Calculated properties

Formula	Space group	Case	Method	Remark	E_form [eV]
TeSe5	C2	neutral Se vacancy (site 2 of 3), 36-atom cell, Te-rich	PBEsol	-	1.05
Pd12Au3Bi	P4/mmm	neutral Au vacancy (site 2 of 2), 32-atom cell, from the pure elements	PBEsol	-	1.73
MgRh₄Al₃	No. 123	V(Mg)⁰ defect, 32-atom supercell, referenced to the pure elements	r2SCAN+SOC	-	2.70
W₂Mo₂S₅Te₃	No. 156	Oᵢ⁰ defect, 48-atom supercell, referenced to the pure elements	HSE06	doubtful: it includes the strain energy of another functional's geometry	-0.54
Y₆As₂PTe₃	No. 2	Pᵢ⁰ defect, 36-atom supercell, referenced to the pure elements	PET-MAD-S 1.6 (machine-learned potential)	-	1.19
CaMg₂PAs	No. 156	Asᵢ⁰ defect, 30-atom supercell, referenced to the pure elements	HSE06	doubtful: it includes the strain energy of another functional's geometry	3.04
Sn₂Ge₃Se₄Te	No. 8	V(Sn)⁰ defect (next to 5 Se and 1 Te), 30-atom supercell, referenced to the pure elements	HSE06	doubtful: it includes the strain energy of another functional's geometry	0.39
SrCa2Zn2Ga2	R-3m	neutral Ga interstitial, 28-atom cell, from the pure elements	PET-MAD-S 1.6 (machine-learned potential)	-	-0.51
LaPdAuSn₂	No. 2	La(Pd)⁰ defect, 30-atom supercell, referenced to the pure elements	MACE-MPA-0 (machine-learned potential)	doubtful	2.46
Y2O2BrI	P4mm	neutral I-on-Br antisite, 48-atom cell, from the pure elements	PET-OMat-S+D3(BJ) (machine-learned potential)	-	0.55
Hf₂ZrIrAu₂Al₃	No. 38	V(Au)⁰ defect, 36-atom supercell, referenced to the pure elements	r2SCAN+SOC	doubtful: it includes the strain energy of another functional's geometry	3.43
SrPbCdO₂Cl₂	No. 8	V(Sr)⁰ defect, 28-atom supercell, referenced to the pure elements	MACE-MPA-0 (machine-learned potential)	-	6.82
Mg₂MnIr₅B₂	No. 127	Ir(Mn)⁰ defect, 40-atom supercell, referenced to the pure elements	r2SCAN	not the ground state; doubtful: it includes the strain energy of another functional's geometry	1.90
Mg₃La₄Ag	No. 123	La(Mg)⁰ defect (14-fold site), 32-atom supercell, referenced to the pure elements	optPBE-vdW	doubtful: it includes the strain energy of another functional's geometry	0.74
Al₃P₂As	No. 156	V(As)⁰ defect, 24-atom supercell, referenced to the pure elements	PBEsol+D3(BJ)	doubtful: it includes the strain energy of another functional's geometry	3.98
Mg4YCu2	R-3m	neutral Y vacancy, 28-atom cell, from the pure elements	r2SCAN	doubtful	1.85
HfRh₆Si₄	No. 187	V(Si)⁰ defect (9-fold site), 33-atom supercell, referenced to the pure elements	PBEsol	-	4.11
Ti₄AlSiN₂	No. 187	V(Al)⁰ defect, 32-atom supercell, referenced to the pure elements	HSE06	doubtful: it includes the strain energy of another functional's geometry	3.44
WMoSe₂Te₂	No. 25	Se(Te)⁰ defect (next to 3 W), 24-atom supercell, referenced to the pure elements	r2SCAN+rVV10+SOC	-	-0.75
Hf₃SSe₃Te₂	No. 156	V(S)⁰ defect, 36-atom supercell, referenced to the pure elements	rev-vdW-DF2	doubtful: it includes the strain energy of another functional's geometry	4.78
CdHgSSe	No. 8	V(S)⁰ defect (site 4 of 4), 32-atom supercell, referenced to the pure elements	r2SCAN+SOC	doubtful: it includes the strain energy of another functional's geometry	1.99
Y₂Cu₃GaGe₄	No. 115	Ge(Cu)⁰ defect (4-fold site), 30-atom supercell, referenced to the pure elements	BEEF-vdW	doubtful: it includes the strain energy of another functional's geometry	2.13
Pt₃S₂Se₂Te₂	No. 12	Ptᵢ⁰ defect, 27-atom supercell, referenced to the pure elements	optB88-vdW	doubtful: it includes the strain energy of another functional's geometry	1.67
Mo4STe7	P1	neutral Te vacancy (site 7 of 7), 24-atom cell, from the pure elements	N12	doubtful: it includes the strain energy of another functional's geometry	2.95